Calculated properties

Formula	Symmetry	Functional	Electronic permittivity	Refractive index	Birefringence	Reflectance below the gap	Electronic polarisability [Å³ per formula unit]
TaBiF8	P21/m	HSE06	2.47	1.57	0.072	0.050	11.5